DFT results

| Compound | Space group | System | Functional | Remark | Nuclear quadrupole coupling constant e²qQ/h of ⁶¹Ni [MHz] |
|---|---|---|---|---|---|
| orthorhombic Si2N2O | Cmc21 | Ni_Si, charge +1, spin 5/2, about C1 symmetry, nucleus: Ni with 1 O at 1.75 Å and 3 N at 1.85 to 1.89 Å, part of the defect and with the most spin | r2SCAN on HSE06 geometries | not checked against measurements; the sign means little, as η is near 1 | -17.5 |